First-principles data

[transition-state theory on rev-vdW-DF2//r²SCAN+rVV10 (no better than guessing on published processes)] pair of bare Cu(111) and, as its reference, amorphous HfO2 with 6.7 OH/nm², initial uptake of methoxo(methyl)bis(methylcyclopentadienyl)hafnium with no inhibitor, precursor pressure of 10 Pa (remark: this method missed its lab check on sticking probabilities; first steps on ideal surfaces, not a film's selectivity; one patch of a glass that a learned potential made; the limits are for a further step that takes 1 s or no time; this approach missed its lab check on selectivity; uptake on Cu(111) may be too high; uptake on HfO2 may be too low): lower bound on the uptake rate on Cu(111) relative to that on HfO2 at 150 °C, as log10 = -7.8, lower bound on the uptake rate on Cu(111) relative to that on HfO2 at 250 °C, as log10 = -6.5, lower bound on the uptake rate on Cu(111) relative to that on HfO2 at 350 °C, as log10 = -5.3, upper bound of log_10(r_Cu(111)/r_HfO2), r = uptake rate, at 150 °C = 0.4, upper bound of log_10(r_Cu(111)/r_HfO2), r = uptake rate, at 250 °C = 0.2, upper bound of log_10(r_Cu(111)/r_HfO2), r = uptake rate, at 350 °C = 0.3